DFT results

1. Li4Al3Te6I in R3: DFT (r2SCAN) computed band-gap energy 3.14 eV
2. orthorhombic Ti3Al2MgO10 in Amm2: hybrid DFT (HSE06) clamped-ion dielectric permittivity ε(∞) 3.94, min. optical phonon freq. (Γ point) 145 cm^-1, highest Γ-point phonon frequency including LO–TO splitting 955 cm^-1, zero-frequency birefringence 2.26, ω_min of the polar optical modes 145 cm^-1
3. monoclinic GeSeS in C2: DFT (r2SCAN) formation energy from the elements -0.33 eV per atom
4. monoclinic Sn4GaInK2 in P21: r²SCAN's bands fitted to HSE06's (with spin-orbit coupling) electronic band gap used (HSE06 hybrid functional, spin-orbit effects included) 0.56 eV
5. Al2CrV3O12 in C2/m: r²SCAN+U formation energy from the elements -2.63 eV per atom
6. trigonal InSiSe3 in P-31m: r²SCAN+rVV10 E_exf per unit area 16.7 meV/Å²
7. orthorhombic SnAu2Sb in Pmmn: DFT (r2SCAN) formation energy from the elements -0.06 eV per atom
8. CdTe2 in Pnnm: DFT (r2SCAN) formation energy from the elements -0.28 eV per atom
9. Sm2Mo3O12 in Pba2: r²SCAN+U (remark: 4f moments left out) net magnetization 0.00 Bohr magnetons per atom
10. monoclinic In3BiPbTl2S8 in C2/m: DFT (r2SCAN) formation energy from the elements -0.61 eV per atom
11. trigonal HfMg2N2 in P-3m1, spin-orbit: if heavy: the Boltzmann equation for a metal (r²SCAN, scaled by Ziman's formula, with PBEsol's spin-orbit correction) Ziman resistivity ρe-ph at T = 77 K (r²SCAN plus SOC correction, if any) 0.72 μΩ cm
12. tetragonal YSbTe in P4/nmm: r²SCAN+rVV10 cell volume per atom 27.9 Å^3/atom